Computed values

Sr3Mn2RuO9 (P-3m1)
functional: HSE
calculated gap of one spin: 3.81 eV

Li2AuCd2 (C2/m)
functional: r²SCAN
electrons per atom (filled shells, Au 5d): 9.8
band centre from the Fermi level (filled shells, Au 5d): -4.66 eV
electrons per atom (filled shells, Cd 4d): 10
band centre from the Fermi level (filled shells, Cd 4d): -9.14 eV

Ca2Zn10Al (Pnnm)
functional: r²SCAN
mean Bader basin volume (Ca): 14.9 Å³
mean Bader basin volume (Zn): 18.8 Å³
mean Bader basin volume (Al): 12.5 Å³

La3MgGaSe7 (P6_3)
functional: r2SCAN+rVV10
bulk modulus: 52 GPa

NbPd9Au2 (P4/mmm)
functional: r²SCAN
absorption of a small sphere in water (400 to 700 nm): 13 μm²/μm³
absorption of a small sphere in water (700 to 1350 nm): 3.4 μm²/μm³

Rb3MnBr5 (I4/mcm)
functional: r2SCAN+U+rVV10
mean electron effective mass: 0.93 electron masses

VNi5Zn2 (I4/mmm)
functional: r²SCAN
absorption of a small sphere in water (400 to 700 nm): 11 μm²/μm³
absorption of a small sphere in water (700 to 1350 nm): 2.4 μm²/μm³

Ca2Si5N8 (P2_1)
functional: r²SCAN
energy above hull: 25 meV/atom
cohesive energy: 5.77 eV/atom
density: 3.14 g/cm³

NaSrIrH6 (F-43m)
functional: HSE
calculated band gap: 4.75 eV

Sc8Ge3SbTe4 (R-3m)
functional: r²SCAN
reflectance (450 nm): 38 %
reflectance (550 nm): 39 %
reflectance (633 nm): 45 %
reflectance (650 nm): 46 %

CrNi9Si2 (P4/mmm)
functional: r²SCAN
bulk modulus: 226 GPa

Na3ZnB5O10 (P2_1/c)
functional: r²SCAN
hole mass (at 6° from [101]): 4.6 m_e
hole mass (at 6° from [10−1]): 10 m_e
hole mass (along b): 27 m_e

Fe2V3O8 (Cmc2_1)
functional: r2SCAN+U
distance to the next valence band of its spin: 0.02 eV

YScAsTe (R3m)
functional: r2SCAN+rVV10
wavelength (dip in reflectance): 530 nm
reflectance (dip in reflectance): 32 %

cesium tetrabromocadmate (Pnma)
functional: HSE
calculated least direct gap: 4.51 eV
calculated band gap with spin-orbit coupling: 4.42 eV

AgB12H12 (P-1)
functional: r2SCAN+rVV10 shifted to the HSE06 gap
refractive index at 589 nm (at 9° from b): 1.58
refractive index at 589 nm (at 34° from a): 1.86
refractive index at 589 nm (nearly perpendicular to the ab plane): 1.86

Pd3AgAu3 (P6_3/m)
functional: r²SCAN
volume: 16.4 Å³ per atom

Li4Sc3TaS8 (R-3m)
functional: r²SCAN
net magnetic moment: 0.00 μB per atom

C9H11ClN2O (P-1)
functional: r2SCAN+rVV10
hole mass (at 13° from a): 1.2 m_e
hole mass (at 13° from [011]): 1.9 m_e

RhTeI (C2/m)
functional: r2SCAN with spin–orbit coupling
valence spin splitting: 0.00 meV
valence spin splitting coefficient α: 0.00 eV Å
conduction spin splitting: 0.00 meV
conduction spin splitting coefficient α: 0.00 eV Å

La6SbAs2Te3 (C2/m)
functional: r2SCAN+rVV10
bulk modulus: 63 GPa

Hf3Pt12Cu (P4/mmm)
functional: r²SCAN
plasma frequency: 3.32 eV
rms Fermi velocity: 3.54 ×10⁵ m/s
resistivity times mean free path: 18.1 ×10⁻¹⁶ Ω m²
lowest plasma frequency: 1.92 eV
highest plasma frequency: 3.83 eV
resistivity times mean free path along best axis: 13.5 ×10⁻¹⁶ Ω m²

Rb3W2Cl9 (P6_3/mmc)
functional: r2SCAN+U+rVV10
volume: 27.0 Å³ per atom

SrAg2In3 (C2/m)
functional: r²SCAN
electrons per atom (filled shells, Ag 4d): 9.8
band centre from the Fermi level (filled shells, Ag 4d): -5.19 eV
electrons per atom (filled shells, In 5s): 1.3
band centre from the Fermi level (filled shells, In 5s): -5.47 eV
electrons per atom (filled shells, In 5p): 2.4
band centre from the Fermi level (filled shells, In 5p): -2.68 eV